DFT results

According to r²SCAN+rVV10, Rb4La3YS8 [#166] (temperature: 600 K) has a frequency ω at which the normalized cumulative κL of 100 nm grains reaches 50% of 48 cm-1 and a frequency ω at which the normalized cumulative κL of 100 nm grains reaches 90% of 105 cm-1.
At the DFT (r2SCAN) level, ScTaO4 [P21/c] (at 600 K) shows a frequency ω at which the normalized cumulative κL of 100 nm grains reaches 50% of 100 cm-1 and a frequency ω at which the normalized cumulative κL of 100 nm grains reaches 90% of 286 cm-1.
At the DFT (r2SCAN) level, Sr2PdSn2O8 [C2/m] (at 600 K) shows a frequency ω at which the normalized cumulative κL of 100 nm grains reaches 50% of 70 cm-1 and a frequency ω at which the normalized cumulative κL of 100 nm grains reaches 90% of 187 cm-1.
According to r²SCAN+U, BaCoV2O8 [P-3] (at 300 K) has a frequency ω at which the normalized cumulative κL of 100 nm grains reaches 50% of 86 cm-1 and a frequency ω at which the normalized cumulative κL of 100 nm grains reaches 90% of 391 cm-1.
At the r²SCAN+rVV10 level, PuF5 [#87] (temperature: 300 K) shows a frequency ω at which the normalized cumulative κL of 100 nm grains reaches 50% of 46 cm-1 and a frequency ω at which the normalized cumulative κL of 100 nm grains reaches 90% of 428 cm-1.
According to DFT (r2SCAN), AgGa5S8 [#111] (temperature: 300 K) has a frequency ω at which the normalized cumulative κL of 100 nm grains reaches 50% of 81 cm-1 and a frequency ω at which the normalized cumulative κL of 100 nm grains reaches 90% of 131 cm-1.
At the DFT (r2SCAN) level, SrPd3O6 [#65] (temperature: 600 K) shows a frequency ω at which the normalized cumulative κL of 100 nm grains reaches 50% of 113 cm-1 and a frequency ω at which the normalized cumulative κL of 100 nm grains reaches 90% of 368 cm-1.
According to DFT (r2SCAN), Nd3GaO6 [Cmc21] (at 300 K) has a frequency ω at which the normalized cumulative κL of 100 nm grains reaches 50% of 62 cm-1 and a frequency ω at which the normalized cumulative κL of 100 nm grains reaches 90% of 182 cm-1.